Computed values

harmonic transition-state theory on optB88-vdW//rev-vdW-DF2 gives the reaction Ru(C2H5)Cp(CO)2* → Ru(cyclo[CCHCHCHCH])(C2H5)(CO)2* + H* on Ru(0001) precovered with 1.3 (Cp) per nm² (in-plane cell area 1.59 nm²) (remark: the same calculation in rev-vdW-DF2 missed its lab check on clean surfaces' barriers; may be too fast, as any rise to the separated fragments isn't counted) a log10 of the forward rate constant in s⁻¹ (200 °C) of 9.9, a log10 of the forward rate constant in s⁻¹ (300 °C) of 10.3, a log10 of the forward rate constant in s⁻¹ (400 °C) of 10.5 and a log10 of the reaction probability per collision from the gas (300 °C, if the layer doesn't block it) of 0.0.

harmonic transition-state theory on r2SCAN+rVV10//rev-vdW-DF2 predicts that the reaction BH2Cl* → BHCl* + H* on Mo(321) (remark: the same calculation in rev-vdW-DF2 missed its lab check on barriers; further bonds break past the saddle) has a log10 of the forward rate constant in s⁻¹ (200 °C) of 12.7, a log10 of the forward rate constant in s⁻¹ (300 °C) of 12.8, a log10 of the forward rate constant in s⁻¹ (400 °C) of 13.0, a log10 of the backward rate constant in s⁻¹ (300 °C, per site at unit coverages) of 8.3 and a log10 of the reaction probability per collision from the gas (300 °C) of 0.0.